compound & symmetry & method & remark & electron effective mass m* [mₑ] \\
\hline
cubic Mg6GeO8 & Fm-3m, No. 225 & mBJ & - & 0.45 \\
tetragonal BaLuF5 & P4/mmm, No. 123 & r²SCAN & - & 0.66 \\
CdBe3Te4 & Pmm2 & v2-sregTM & doubtful & 0.47 \\
orthorhombic ScBiO4 & Cmmm, No. 65 & mBJ & - & 0.34 \\